Computed values

Crystal & System & Theory & Remark & Mean H-N ICOHP (added H bonded to 1 N) [eV] & Mean H-N bond order ICOBI (added H bonded to 1 N) \\
\hline
initially bare GaN(10$\bar{1}$0) surface at HBr coverage of 9.1 nm⁻² & cell area 0.99 nm² & r2SCAN+rVV10 & a rebuilt layer, which a real surface needn't reach; from a provisional projection & -8.64 & 0.83 \\
HF-dosed β-Si$_3$N$_4$(10$\bar{1}$0) with 4.5 nm⁻² NH$_2$ and 4.5 nm⁻² NH, at HF coverage 6.0 nm⁻² & cell area 1.32 nm² & r2SCAN+rVV10 & from a provisional projection & -8.62 & 0.82 \\